Simulation summary

Pd4 Sr1 Y3 [Cm] was studied in DFT (r2SCAN), where its average distance between Y and its 7 nearest neighbours equals 3.016 Å and its average distance between Sr and its 7 nearest neighbours equals 3.092 Å. La1 O8 Sc2 Y1 [Cm] was studied in DFT (r2SCAN), where its average distance between Y and its 7 nearest neighbours equals 2.326 Å and its average distance between La and its 7 nearest neighbours equals 2.414 Å.